DFT results

Calculations on rhombohedral magnesium carbodiimide(11-20) (R-3m) (9.8 Å slab) with SCAN yield an electron affinity of 1.6 eV. Calculations on monoclinic Cd₂HgS₅Zn₂(010) (Cm) (7.9 Å slab) with HSE06 yield an electron affinity of 3.9 eV.